Calculated properties

We ran HSE06 hybrid DFT on a (0 1 0)-oriented surface of AgCoF4 (Cmmm) (film 14.5 angstroms in thickness) (remark: not the ground state) and found that its mean nearest-neighbour distance is 1.986 Å, its film thickness (nucleus to nucleus) is 13.89 Å and its shortest interatomic distance d_min is 1.813 Å.